According to r2SCAN meta-GGA, the (100) facet of malayaite (CaSnSiO₅) (O-terminated, with O and CaSnSiO beneath) has a γ_surf of 0.84 J/m².